Compound & Space group & Case & Method & Remark & Static ε$_r$ \\
\hline
Cs$_4$AuCuAs$_2$ & C2/m, monoclinic & +1.5% uniaxial strain along [100], other dimensions held & DFT-PBEsol & doubtful & 14.3 \\
NaAuBaTeSe & P2, monoclinic & -2.4% uniaxial strain along [010] & DFT-PBEsol & - & 12.3 \\
AlInSSe$_2$ & Cc, monoclinic & - & DFT-PBEsol & - & 10.8 \\
LiScSn2O6 & R3 & - & DFT-PBEsol & - & 14.7 \\
Mg$_2$AlGa$_3$O$_8$ & R$\bar{3}$m, rhombohedral & - & DFT-PBEsol & - & 9.8 \\
Ba$_4$Li$_3$AgAs$_4$ & Imm2, orthorhombic & - & DFT-PBEsol & doubtful & 27.1 \\
Cs$_2$MgI$_2$Cl$_2$ & I4/mmm, tetragonal & -2.25% uniaxial strain along [100] & DFT-PBEsol & - & 10.1 \\
Bi$_3$O$_4$I & P4/mmm, tetragonal & - & DFT-r2SCAN & - & 42.0 \\
Cs2AgInCl6 double perovskite & Fm-3m & - & DFT-PBEsol & doubtful & 10.0 \\
monoclinic Cu$_2$SiS$_3$ & - & - & DFT-r2SCAN & - & 9.7 \\
Au$_2$TeS$_3$ & Cc, monoclinic & - & DFT-r2SCAN & - & 9.9 \\
Li2MgZnSb2 & P-4m2 & - & SOGGA & doubtful & 17.7 \\